Computed values

formula	symmetry	case	functional	result
CrAsSiO	P4/nmm	-	r2SCAN	a 4.080 Å; c-axis lattice parameter 8.784 Å; density 3.885 g/cm^3; average nearest-neighbor distance 2.251 Å
Cu₃Zr	P6₃/mmc	-	r2SCAN	a 5.651 Å; c-axis lattice parameter 4.186 Å; density 8.086 g/cm^3; average nearest-neighbor distance 2.582 Å
Mg₄GeSe₅	I4/m	biaxial ε_∥ = +1%, (001) plane	r2SCAN	a 8.810 Å; c-axis lattice parameter 5.482 Å; density 4.408 g/cm^3; average nearest-neighbor distance 2.741 Å; smallest first-neighbour distance of selenium 2.741 Å; distance from Se to its farthest first-shell neighbor 2.832 Å
ZnAuRhZr	I4̄m2	-	r2SCAN	a 4.075 Å; c-axis lattice parameter 7.859 Å; density 11.62 g/cm^3; average nearest-neighbor distance 2.830 Å